{"formula": "AgCuHgGeSe4", "sg": "Ama2", "case": "+2.4% uniaxial strain along [100], other dimensions held", "xc": "DFT (PBEsol)", "calculated electronic band gap [eV]": 0.00}
{"formula": "CaAgGe", "sg": "P6₃/mmc, #194", "xc": "DFT-LDA", "E_form [eV/atom]": -0.50}
{"formula": "BaNiSnGe₂", "sg": "I4mm, #107", "xc": "PBEsol+SOC", "mean density of states in a window of roughly ±0.2 eV centred on EF [states/eV per atom]": 0.381}
{"formula": "In2AlAs2Sb", "sg": "P-3m1", "case": "-1.5% biaxial strain in the (0001) plane", "xc": "HSE06 hybrid DFT", "calculated electronic band gap [eV]": 0.00}
{"formula": "Mn₂Au₃", "sg": "I4/mmm, #139", "case": "biaxially strained by +2% in the (001) plane", "xc": "DFT-LDA", "mean density of states in a window of roughly ±0.2 eV centred on EF [states/eV per atom]": 0.494, "spin polarization P close to the Fermi level [%]": -32.74, "largest local spin magnetic moment μ_spin [Bohr magnetons]": 3.591, "energy relative to the unstrained structure [meV atom⁻¹]": 6.121, "direction-averaged in-plane stress σip (positive for tension) [GPa]": 3.398}
{"formula": "ZrSeTe", "sg": "I212121", "xc": "r2SCAN meta-GGA", "average volume per atom [Å^3/atom]": 38.0}
{"formula": "KTaSe2", "sg": "P63/mmc", "xc": "WC", "reciprocal of the direction-averaged inverse hole effective mass [m₀]": 0.548}
{"formula": "CuGa₂Te₄", "sg": "P4̄2m, #111", "xc": "HSE06 hybrid DFT", "remark": "doubtful: it includes the strain energy of another functional's geometry", "E_form [eV/atom]": -0.32}
{"formula": "CaAu₄As₂", "sg": "R3̄m, #166", "xc": "DFT (PBEsol)", "E_form [eV/atom]": -0.29}
{"formula": "CrMg₂AuN", "sg": "P4/mmm, #123", "xc": "DFT (PBEsol)", "remark": "not the ground state", "average volume per atom [Å^3/atom]": 14.0}
{"formula": "Ba₄Al₆O₁₂Te", "sg": "I4̄3m, #217", "xc": "r2SCAN meta-GGA", "E_form [eV/atom]": -3.29}
{"formula": "MgCdZn2Te4", "sg": "I-4m2", "xc": "MACE-MPA-0 (machine-learned potential)", "average volume per atom [Å^3/atom]": 26.1}